DFT results

| crystal | symmetry | case | method | result |
|---|---|---|---|---|
| half-Heusler ZrPdGe | F-43m | Cu substituting for Pd, 1 in 16 | HSE06 hybrid DFT | calculated largest E_g near the Fermi energy 0.705 eV; calculated gap between the highest occupied and lowest unoccupied levels 0.000 eV |
| hexagonal In2 Pt3 | #194 | - | HSE06 hybrid DFT | DOS near E_F (about ±0.4 eV) 0.162 states/eV per atom |
| Ti2AlC MAX phase | - | Sb-on-Al substitution, sublattice concentration 1/8 | r2SCAN+SOC | substitution energy E_sub -0.50 eV |
| orthorhombic Cu3 Se2 Te2 V1 | #35 | - | PBEsol+DMFT | maximum dynamically screened moment of a d shell in the paramagnetic state 0.046 μB; largest instantaneous d-shell magnetic moment 1.828 μB |